First-principles data

crystal; symmetry; method; result
La₂Pd₃PtZn₄; #115; r²SCAN; "electric field gradient Vzz at La -1.55 ×10²¹ V/m²; quadrupole asymmetry parameter for lanthanum 0.46; magnitude of e²qQ/h at the La site 7.74 MHz; highest nuclear quadrupole resonance frequency of lanthanum 1.62 MHz"
K4NiBr6; R-3c; r2SCAN+U+rVV10; Weiss temperature θW -4.1 K
Sr₃Ni₂Zn₂P₄; #164; r²SCAN; "mean Bader charge on strontium atoms 1.40 e; mean Bader charge on nickel atoms -0.21 e; mean Bader charge on zinc atoms 0.62 e; mean Bader charge on phosphorus atoms -1.26 e"
CsSr4(BO3)3; Ama2; HSE; "computed lowest direct bandgap 6.34 eV; computed electronic band gap Eg with SOC included 6.34 eV"
Ru₂Ir₃Zn; #123; r²SCAN; absorptive part ε2 of the interband dielectric function averaged from 800 to 2500 nm 81
YSn₂; #63; r²SCAN; "bare intraband plasma frequency ħω_p 5.05 eV; minimum Drude plasma frequency over polarization directions 4.16 eV; lowest bulk plasmon energy 14.07 eV; negative of the ratio of the real to the imaginary part of the permittivity at 633 nm 0.19; solar-weighted absorptance of an optically thick sample 38 %; T_vis of a 10 nm film 26 %"
Sr₃Co₂O₅Cl₂; #44; r2SCAN+U; "mean atoms-in-molecules (AIM) basin volume for Sr 16.3 Å^3; mean atoms-in-molecules (AIM) basin volume for Co 8.2 Å^3; mean atoms-in-molecules (AIM) basin volume for O 12.8 Å^3; mean atoms-in-molecules (AIM) basin volume for Cl 27.4 Å^3"
Sr₃GeAs₄; #62; HSE; "computed lowest direct bandgap 1.23 eV; computed electronic band gap Eg with SOC included 1.18 eV"